First-principles data

formula & space group & case & method & result \\
\hline
KPrTe$_2$ & R$\bar{3}$m, #166 & - & HSEsol & calculated band gap 0.00 eV \\
γ′-Ni3Al & Pm-3m & Ge substituting for Al, 25% Ge & PBEsol & cell parameter a 3.521 Å; average of the 12 shortest interatomic distances from the doping site 2.489 Å; ΔV$_{atom}$/V$_{atom}$ 0.119 % \\